Simulation summary

- Y3Al5O12 garnet, Re atom occupying an Al lattice site, substitutional site 16a, coordination number 6 with O ligands, mean bond length at the site 1.92 Å: r2SCAN with HSE06 band edges (remark: spin-orbit coupling matters here, and is left out; less sure for a partly filled d or f shell; an unsure finite-size correction; the host's gap may be too narrow) (+2/+3) defect level above the top of the valence band 1.48 eV, (+2/+3) defect level below the bottom of the conduction band 4.77 eV
- reaction Al(N(CH3)2)2(Cp)* → Al(N(CH3)2)(Cp)* + N(CH3)2* on Al/Cu-terminated η2-CuAl(001) (axes b < c < a): harmonic transition-state theory on rev-vdW-DF2 (remark: this method missed its lab check on barriers; an adsorbate's ring lies on the surface, and has nearly left its metal) 200 °C forward rate constant, log10(k/s⁻¹) 6.7, 300 °C forward rate constant, log10(k/s⁻¹) 8.3, 400 °C forward rate constant, log10(k/s⁻¹) 9.3
- non-crystalline Al2O3 carrying 7.2 fluorine atoms per nm² of surface, O atom (bonded to Ru, and to Al of the surface) of intact adsorbed RuO4, coverage 0.90 × 10¹⁴ cm⁻²: r2SCAN+rVV10 (remark: one small patch, and a learned potential made the glass; the surface is metastable, as it has a lower form) bonded O–Ru distance 1.73 Å, r(O_ads–Al_surf) 1.98 Å, z coordinate relative to the highest non-hydrogen atom of the slab without adsorbate 0.1 Å
- β-Si3N4(0001) with surface Si-H and NH densities of 6.0 and 6.0 nm⁻², etch step (*N)2(*NH)SiH + HF(g) + HF(g) → (*N)(*NH)SiHF + *NH + HF(g) (HF breaking the Si-N back bond (to *N), with a second HF as the proton's relay), supercell cross-section 1.50 nm²: HSE06-D3(BJ)//r2SCAN+rVV10 (remark: r2SCAN+rVV10 missed its lab check on barriers; a better way to the gas may need less) overall reaction barrier, taken as the greatest climb from any state to a later one on the energy profile including desorption 1.00 eV